Computed values

Gd2SiO5 (space group P21/c) was studied in PBEsol, at the ground state's structure, where its estimated energy of the trivalent cerium 5d state below the bottom of the conduction band equals 0.67 eV. Within PBEsol, at the ground state's structure, LiYSiO4 (space group Pnma) is found to have an estimated energy of the trivalent cerium 5d state below the bottom of the conduction band of 0.45 eV. Within PBEsol, at the ground state's structure, LaMgGa3O7 (space group Cmm2) is found to have an estimated energy of the trivalent cerium 5d state below the bottom of the conduction band of -0.41 eV. Ba2SiS4 (space group Pnma) was studied in r²SCAN+U, at the ground state's structure, where its estimated energy of the trivalent cerium 5d state below the bottom of the conduction band equals 1.20 eV. SrLaAlO4 (space group P212121) was studied in PBEsol, at the ground state's structure, where its estimated energy of the trivalent cerium 5d state below the bottom of the conduction band equals 0.11 eV. Within PBEsol, at the ground state's structure, Cs3LaI6 (space group P4_2/m) is found to have an estimated energy of the trivalent cerium 5d state below the bottom of the conduction band of 0.77 eV. La3AcO4Cl4 (space group Pmm2) was studied in r²SCAN+U, at the ground state's structure, where its estimated energy of the trivalent cerium 5d state below the bottom of the conduction band equals -0.11 eV. scheelite-type BaMoO4 (space group I4_1/a) was studied in r²SCAN+U, at the ground state's structure, where its estimated energy of the trivalent cerium 5d state below the bottom of the conduction band equals 0.33 eV. BaCdCl4 (space group P4/nbm) was studied in r²SCAN+U, at the ground state's structure, where its estimated energy of the trivalent cerium 5d state below the bottom of the conduction band equals 0.90 eV. LuYO2(O2) (space group Cm) was studied in PBEsol, at the ground state's structure, where its estimated energy of the trivalent cerium 5d state below the bottom of the conduction band equals 0.40 eV. elpasolite Cs2LiYCl6 was studied in r²SCAN+U, at the ground state's structure, where its estimated energy of the trivalent cerium 5d state below the bottom of the conduction band equals 1.30 eV. LaYSiO4(CN2) (space group P2_1/c) was studied in r²SCAN+U, at the ground state's structure, where its estimated energy of the trivalent cerium 5d state below the bottom of the conduction band equals 0.52 eV.